Calculated properties

grain-boundary Zr in fcc Cu (Σ17 symmetric tilt, (410) plane, [001] axis), substituting for Cu 2.2 Å from the boundary plane, one solute atom per 0.79 nm² by DFT (r2SCAN) (remark: this method missed its lab check) → E_seg vs. substitutional solute in bulk Cu (E_seg < 0: segregation favored) -0.34 eV
Mg at the Cu(111)/Ru(0001) coincidence interface, substituting on the most compressed Cu site, one solute atom per 0.72 nm², matched at 13:12 surface cells, rotated by 16.1°, Ru strained by -2.7% and -2.7% by DFT (r2SCAN) (remark: not checked against measurements; an idealized interface, with no sites tried inside the Ru) → E_seg vs. substitutional solute in bulk Cu (E_seg < 0: segregation favored) 0.04 eV
Si at the Cu(111)/TiN(111) coincidence interface with N-terminated TiN, substituting on the most compressed Cu site, one solute atom per 0.66 nm², matched at 4:3 surface cells, rotated by 30°, TiN strained by -2.4% and -2.4% by DFT (r2SCAN) (remark: not checked against measurements; an idealized interface, with no sites tried inside the TiN) → E_seg vs. substitutional solute in bulk Cu (E_seg < 0: segregation favored) -0.25 eV
Ag at the coincidence interface of Cu(111) with O-terminated α-quartz SiO2(0001), substituting on the most compressed Cu site, one solute atom per 0.66 nm², matched at 4:1 surface cells, rotated by 0°, SiO2 strained by 2.8% and 2.8% by DFT (r2SCAN) (remark: not checked against measurements; an idealized interface, with no sites tried inside the SiO2) → E_seg vs. substitutional solute in bulk Cu (E_seg < 0: segregation favored) 0.10 eV
aluminum at the coincidence-lattice interface of copper (111) with the (0001) face of β-phase Si3N4, substituting on the most compressed Cu site, one solute atom per 0.50 nm², matched at 9:1 surface cells, rotated by 0°, Si3N4 strained by -0.3% and -0.3% by DFT (r2SCAN) (remark: not checked against measurements; an idealized interface, with no sites tried inside the Si3N4) → E_seg vs. substitutional solute in bulk Cu (E_seg < 0: segregation favored) 0.05 eV
Al at the coincidence interface of Cu(111) with Ta-terminated rock-salt TaN(111), one solute atom per 0.72 nm², matched at 13:9 surface cells, rotated by 13.9°, TaN strained by -2.3% and -2.3% by RPBE (remark: not checked against measurements; an idealized interface, with no sites tried inside the TaN; the partner has distorted) → energy change on moving the solute from a substitutional site in bulk Cu to the most stable segregation site -0.16 eV
Ru at the Cu(111)/N-terminated wurtzite AlN(000-1) coincidence interface, most stable interstitial site, one solute atom per 0.72 nm², matched at 13:9 surface cells, rotated by 13.9°, AlN strained by -2.2% and -2.2% by DFT (r2SCAN) (remark: not checked against measurements; an idealized interface, with no sites tried inside the AlN) → E_seg vs. substitutional solute in bulk Cu (E_seg < 0: segregation favored) 0.59 eV
Ti at the coincidence interface of Cu(111) with bcc Ta(110), substituting for Cu 3.1 Å from the interface plane, one solute atom per 0.78 nm², matched at 14:10 surface cells, rotated by 10.2°, Ta strained by 3.1% and -2.7% by DFT (r2SCAN) (remark: not checked against measurements; an idealized interface, with no sites tried inside the Ta) → E_seg vs. substitutional solute in bulk Cu (E_seg < 0: segregation favored) -0.26 eV
Bi at the Cu(111)/α-Al2O3(0001) coincidence interface with O-terminated α-Al2O3, substituting on the most open Cu site, one solute atom per 0.72 nm², matched at 13:4 surface cells, rotated by 13.9°, Al2O3 strained by -4.2% and -4.2% by DFT (r2SCAN) (remark: not checked against measurements; an idealized interface, with no sites tried inside the Al2O3; the host has moments that may be an artifact) → E_seg vs. substitutional solute in bulk Cu (E_seg < 0: segregation favored) -0.43 eV